Calculated properties

otherwise hydrogen-covered silicon (110) face, band of the Si-H stretch of SiH bonded to three Si (2 modes per cell) at the reacting site after the step Br* + H* → HBr(g) (at two bonded surface atoms (Ge-Br and Ge-H)), 1.3 nm² supercell / rev-vdW-DF2 (remark: not checked against measurements; the product may have lower forms) / integrated IR absorption intensity per cell, polarised along the surface normal: 25 km/mol
beta-gallia, Li–Li complex (Li_Ga–Li_Ga), charge -1, spin 1/2, on the Ga site with 4 O at a mean 1.84 Å and the Ga site with 4 O at a mean 1.84 Å, about C2 symmetry, nucleus: Li with 4 O at 1.87 to 2.10 Å, part of the defect, 1.91 Å from the atom with the most spin, mean of 2 alike / r²SCAN on HSE06 geometries (remark: the sign means little, as η is near 1) / C_Q(⁷Li): -0.25 MHz
h-BN [P63/mmc], B on N's site next to a vacancy of N, at the measured lattice, charge 0, spin 1/2, about Cs symmetry, nucleus: N with 3 B at 1.39 to 1.44 Å, 2.51 Å from the atom with the most spin / r²SCAN on HSE06 geometries (remark: in a test radical the isotropic part was over 25% off the all-electron value) / isotropic hyperfine parameter A_iso of ¹⁴N: 1.69 MHz / ¹⁴N dipolar HFCC A_dip (A∥ = A_iso + 2A_dip): 2.21 MHz
GaN(0001)–Al2O3 interface structure, Ga atom (bonded to 3 N at 1.86 to 1.88 Å; 2.0 Å from the defect's centre; 4.1 Å into the GaN from the interface at the Ga face (0001) of GaN) at interstitial H (charge +1; 2.2 Å into the GaN from the interface at the Ga face (0001) of GaN) in a stack / HSE06 (remark: one small model of the interface; the glass has partly ordered) / ground-state intrinsic atomic orbital (IAO) charge on the gallium atom: 0.88 e
amorphous In-Ga-O with In:Ga = 1:2, O atom (bonded to 1 In and 2 Ga; 2.24 Å from the defect) at an O vacancy holding one H (charge -1; as H on metal; the missing O was bonded to 3 Ga; nearest metals Ga at 1.6 Å, In at 2.2 Å, Ga at 2.3 Å, Ga at 2.9 Å and Ga at 3.4 Å) / r2SCAN (remark: such values missed their lab check; a learned potential made the glass; metals trap two of the electrons, and in HSE06 such forms are almost never as stable as charge +1) / ¹⁷O quadrupolar coupling constant C_Q: 6.46 MHz / EFG asymmetry parameter η: 0.60
zircon-type ZrSiO4, N substituting for O (N_O), charge +3, spin 1, about C1 symmetry, nucleus: O with 1 Si at 1.63 Å and 2 Zr at 2.12 to 2.27 Å, 2.91 Å from the atom with the most spin / r²SCAN on HSE06 geometries (remark: this charge is never the stable one; a lower, rearranged state exists) / ¹⁷O quadrupole coupling constant: -2.59 MHz / local spin population from Voronoi analysis: 0.011 electrons
titanium monocarbide (TiC) [Fm-3m], I bound to the Ti vacancy / RPBE on rescaled r²SCAN geometries (remark: not checked against measurements; the small cell strains the interstitial, raising its energy; the lone vacancy reconstructs, with host C displaced off the lattice sites) / log₁₀(N_vac/N_host) for a trapped I fraction of 0.5 at T = 100 °C: -64.1 / log₁₀(N_vac/N_host) for a trapped I fraction of 0.5 at T = 400 °C: -35.0 / log₁₀(N_vac/N_host) for a trapped I fraction of 0.5 at T = 800 °C: -21.4
IGZO (ZnInGaO4) [R3m], interstitial F atom (F_i), modeled as ordered, q = -1 defects at 1E20/cm³, no phonon scattering by electrons or holes / HSE06 (partly with r²SCAN force constants) + T-matrix and Boltzmann transport (remark: the same calculation in r2SCAN missed its lab check on dopants that give free carriers; the defect's scattering is probably a little low; the real, disordered material conducts heat much less well) / mean inverse phonon lifetime at 1 THz from defect-induced force-constant changes alone: 0.42 ns⁻¹ / mean inverse phonon lifetime at 1.5 THz from defect-induced force-constant changes alone: 2.3 ns⁻¹ / mean inverse phonon lifetime at 2 THz from defect-induced force-constant changes alone: 9.3 ns⁻¹
prereaction complex for gas-phase formation of Hf(PH2)I3 and HI from HfI4 and PH3 by protonolysis, spin singlet / ωB97X-D3(BJ) / H-I bond distance (bond that forms during the reaction): 3.67 Å / Mayer bond index of the H-I bond that the reaction creates: 0.00
CH3 adsorbed on Al/Cu-terminated θ-CuAl2(101) / optB88-vdW//rev-vdW-DF2 (remark: the same calculation in rev-vdW-DF2 missed its lab check) / adsorbate binding energy (negative = attractive): -2.18 eV / ΔE_f [CH4(g)/H2(g) reference]: 0.23 eV
SiH3Cl* dissociation to SiH2Cl* and H* on the Co/Si-terminated CoSi(100) surface at a preadsorbed Cl coverage of 8.5 nm⁻², 1.17 nm² surface supercell / RPBE//rev-vdW-DF2 (remark: the surface itself rearranges; an adsorbed state may be short-lived; the reactant is unbound in this method, so this means little) / activation energy from the adsorbed reactant: 1.93 eV
thermal ALD of ruthenium films on the Ru(10-11) substrate by sequential exposures to [Ru(acac)3] and N2H4, doses: 10 Pa for 2 s then 100 Pa for 10 s, with 5 s purges, acac: acetylacetonate / a mean-field microkinetic model on RPBE//rev-vdW-DF2 (worse than guessing on published processes) (remark: this model missed its lab check; the precursor already loosens a ligand as it lands; the model has no sink for the precursor's carbon, so any that stays limits growth; no growth of Ru; that may be false, as this functional puts deposition too far uphill) / net per-cycle Ru growth at 100 °C: 0.00 atoms/nm² / net per-cycle Ru growth at 200 °C: 0.00 atoms/nm² / net per-cycle Ru growth at 300 °C: 0.00 atoms/nm² / net per-cycle Ru growth at 400 °C: 0.00 atoms/nm²
amorphous In-Zn-O with In:Zn = 1:2, O atom (bonded to 1 In and 3 Zn; 3.13 Å from the defect) at an O vacancy (charge 0; the missing O was bonded to 1 In and 2 Zn; nearest metals Zn at 1.6 Å, Zn at 1.6 Å, In at 1.9 Å, Zn at 3.3 Å and Zn at 3.4 Å) / HSE06 on r²SCAN geometries (remark: such values missed their lab check; a learned potential made the glass; the sign means little, as η is near 1) / ¹⁷O quadrupolar coupling constant C_Q: -3.07 MHz
m-hafnium dioxide, W–Zr complex (W_Hf–Zr_Hf), charge +1, spin 1/2, about C1 symmetry, nucleus: O with 1 W at 1.91 Å and 2 Hf at 2.15 to 2.19 Å, 1.91 Å from the atom with the most spin / HSE06 / ¹⁷O principal hyperfine coupling constant (smallest in magnitude): 6.66 MHz / intermediate-magnitude principal value of the ¹⁷O hyperfine tensor: -8.35 MHz / ¹⁷O A-tensor eigenvalue of largest magnitude: 12.6 MHz / core correction A_1c to the ¹⁷O Fermi-contact hyperfine coupling: 0.72 MHz
bare zinc-blende ZnS(110), C atom (bonded to H, N and C; one of 2 alike) of intact adsorbed pyridine, coverage 0.82 per nm² / HSE06 ΔSCF on r²SCAN+rVV10 geometries (remark: not checked against measurements; less sure, as electrons probably drifted into a level that the hole pulls down) / CLS of C 1s relative to C bonded to H, N and C in gaseous pyridine (C5H5N): 0.24 eV
AlAs [F-43m], recoiling Al atom, bonded to 4 As, 144-atom cell at 0 K, kicked along [-1 1 0.2], 43° from pointing at a bonded neighbour, on a line that passes 0.6 Å from the Al atom 4.0 Å ahead, one trajectory after a recoil of 10.9 eV / r²SCAN molecular dynamics / number of aluminum vacancies remaining: 1 / number of arsenic vacancies remaining: 0.00 / final N_int + N_off-site + N_antisite: 1 / number of atoms that replaced another atom of the same element: 0.00 / final PKA distance d_final from its starting site: 4.8 Å
HfF4(100), reaction Hf(acnac)3* + F* → Hf vacancy + HfF(acnac)3(g) (acnac = 4-iminopent-2-en-2-olate) at a top Hf atom (originally bonded to 6 F), surface unit cell of 1.52 nm² / r²SCAN+rVV10 (remark: not checked against measurements; a state may be metastable) / energy change on desorption of the etch product: 3.48 eV
[ScCl(H2O)5]²⁺(aq) ⇌ [ScCl(OH)(H2O)4]⁺(aq) + H⁺(aq) / DLPNO-CCSD(T)/CBS//B3LYP-D4 plus ωB97M-V/SMD solvation with no outer waters and a literature proton hydration energy (remark: the same calculation in ωB97M-V/SMD missed its lab check; the method's mean absolute error on like measurements is 4.4 log units) / dissociation constant (pKa, 25 °C): 1.4
amorphous Ga-Zn-O with Ga:Zn = 2:1, O atom (bonded to 3 Ga at 1.88 to 1.94 Å), quenched structure 6, no defects / LAK on r²SCAN geometries (remark: such values missed their lab check; a learned potential made the glass) / ¹⁷O quadrupolar coupling constant C_Q: 5.54 MHz
neutral aqueous hydrolysis of In(OH)2(H2O)–PH2 (a cluster mimicking InP) at the In–P bond, microsolvated by 2 additional waters, hydrolysis in pure water / ωB97M-V/SMD//B3LYP-D4 (remark: this method missed its lab check; includes the metal's uptake of water; the metal may hold too few waters) / product complex (PC) electronic energy relative to infinitely separated reactants: -16.6 kJ/mol
gas-phase oxidative addition of PH3 to the cyclooctadiene complex Pt(CH3)2(cod), yielding PtH(CH3)2(PH2)(cod), cod: 1,5-cyclooctadiene / transition-state theory with Eckart tunneling on ωB97M-V//ωB97X-D3(BJ) (remark: this method missed its lab check on rates; may be far slower at low pressure) / log₁₀ of the second-order rate constant (cm³ molecule⁻¹ s⁻¹) in the infinite-pressure limit at 100 °C: -27.6 / log₁₀ of the second-order rate constant (cm³ molecule⁻¹ s⁻¹) in the infinite-pressure limit at 200 °C: -24.8 / log₁₀ of the second-order rate constant (cm³ molecule⁻¹ s⁻¹) in the infinite-pressure limit at 300 °C: -23.0 / log₁₀ of the second-order rate constant (cm³ molecule⁻¹ s⁻¹) in the infinite-pressure limit at 400 °C: -21.6
molybdenum mononitride (MoN) [Pnma], Rh substituting for Mo (Rh_Mo), chemical potentials bounded by the elemental phases or spontaneous vacancy formation, competing compounds not considered / r2SCAN (remark: not checked against measurements; the perfect host can distort, which makes this less sure) / defect formation energy of dissolved Rh, Mo-rich chemical potentials, bulk Rh reference: 2.48 eV / defect formation energy of dissolved Rh, N-rich chemical potentials, bulk Rh reference: 1.46 eV
an O vacancy near the interface of HfO2 on Ge(001), 3.4 Å into the amorphous HfO2 from interface 1, the upper (001) face of Ge against HfO2, at a site bonded to 3 Hf, Fermi level at the VBM of Ge, against O2 molecules / HSE06 (remark: one site in one model; a lower structure may be missing; not checked against measurements) / formation energy (q = +2): 1.75 eV
aqueous reaction in which F⁻ breaks the Ge-Ge bond of the Ge model cluster GeH2(GeH3)-GeH3, 4 additional explicit water molecules, 1 M etchant, direct pathway without adduct formation / r²SCAN-D4/SMD//B3LYP-D4 (remark: this method missed its lab check; the change with temperature is unreliable; ωB97M-V's barriers for Ge and SiGe are far above those from measured etch rates) / log₁₀(k_TST/s⁻¹) per bond (80 °C, [etchant] = 1 M): -10.0
transition structure of aqueous W-O bond scission by water in the WO2(OH)-OWO2OH cluster representing WO3, 1 further explicit water, in pure water, hydrolysis; at this point: W-O breaks / ωB97M-V/SMD//B3LYP-D4 / Wiberg index of the scissile W–O bond to the leaving group: 0.10 / IAO charge on the central W atom: 2.13 e / IAO partial charge of the leaving oxygen atom: -0.75 e
reactant adduct in the vapor-phase ligand-exchange step WH(O)Cl3 + BH3 → WH2(O)Cl2 + BH2Cl, spin singlet / ωB97X-D3(BJ) / molar entropy at 298 K and 1 bar referenced to the isolated reactants: -164.1 J/(mol K) / bond length d_W–B of the additional bond between the two reacting species: 2.42 Å / Mayer bond order (MBO) of the additional W–B bond linking the reactants: 0.26 / bond length d_O–B of the additional bond between the two reacting species: 1.49 Å / Mayer bond order (MBO) of the additional O–B bond linking the reactants: 0.72 / Σq_Hirshfeld (atoms of reactant 1): 0.13 e
protonolysis reaction Ti(CH3O)3F(g) + CH3OH(g) → Ti(CH3O)4(g) + HF(g) / ωB97M-V//ωB97X-D3(BJ) (remark: this method missed its lab check on transition metals' reaction enthalpies) / heat of reaction ΔH at 298 K: 48.2 kJ/mol / ΔG_rxn (100 °C, 1 bar): 54.1 kJ/mol / ΔG_rxn (200 °C, 1 bar): 56.4 kJ/mol / ΔG_rxn (300 °C, 1 bar): 58.7 kJ/mol / ΔG_rxn (400 °C, 1 bar): 61.0 kJ/mol
interfacial Pd in the Mo(110)/Si3N4(0001) coincidence interface (beta polymorph of Si3N4), areal solute density 1/1.05 nm⁻², commensurate 15:2 surface cells, θ = 19.5°, ε(Si3N4) = 3.6%, 1.5% / PBEsol (remark: not checked against measurements; an idealized interface, with no sites tried inside the Si3N4) / energy change on moving the solute from a substitutional site in bulk Mo to the most stable segregation site: -1.62 eV
the gas-phase protolysis TaCl3I2 + HI → TaCl2I3 + HCl / PW6B95-D3(BJ)//ωB97X-D3(BJ) (remark: the same calculation in ωB97M-V missed its lab check on transition metals' reaction enthalpies) / heat of reaction ΔH at 298 K: 8.5 kJ/mol
α-quartz SiO2(0001) with 9.7 F per nm², after replacing 2.1 O per nm² by 2 F each, removal of one surface atom as SiF4(g), 1.44 nm² cell / RPBE//r²SCAN+rVV10 (remark: not checked against measurements; an upper bound) / lowest removal energy found among the sites, with any ligands supplied by the surface: 0.66 eV
zinc-blende GaAs [F-43m], B on Ga's site next to Ga on As's site, charge +1, spin 1/2, about Cs symmetry, nucleus: Ga with 3 As at 2.44 to 2.47 Å and 1 Ga at 2.57 Å, 2.57 Å from the atom with the most spin, mean of 2 alike / r²SCAN on HSE06 geometries (remark: probably depends on the cell's size; the isotropic part lacks core polarization; in a test radical the isotropic part was over 25% off the all-electron value) / ⁶⁹Ga isotropic hyperfine coupling: 235 MHz / anisotropic part (A∥ − a_iso)/2 of the ⁶⁹Ga hyperfine interaction: 40.5 MHz
amorphous In-Ga-O with In:Ga = 3:1, In atom (with a share of the trapped electrons; neighbours O at 2.04, 2.10, 2.12, 2.24 and 2.37 Å; nearest metal Ga at 3.12 Å; 2.25 Å from the defect) at an O vacancy (charge 0; the missing O was bonded to 2 In and 2 Ga; nearest metals Ga at 1.7 Å, In at 2.3 Å, Ga at 2.4 Å, In at 2.5 Å and Ga at 3.5 Å) / r²SCAN ΔSCF (remark: not checked against measurements; a learned potential made the glass; the structure isn't a minimum in HSE06; it may ionize in a larger cell) / ΔBE(In 3d) relative to the In mean in the defect-free film: -0.20 eV